* orthorhombic platinic oxide (PtO2) (space group No. 60): r²SCAN+rVV10 magnetization M 0.00 μ_B/atom
* triclinic S2O3Cl3 (space group No. 1): r²SCAN+D4 magnetization M 0.00 μ_B/atom
* mu-phase Co7W6: r²SCAN magnetization M 0.46 μ_B/atom
* trigonal CdHgP2S6 (space group No. 163): r²SCAN+rVV10 magnetization M 0.00 μ_B/atom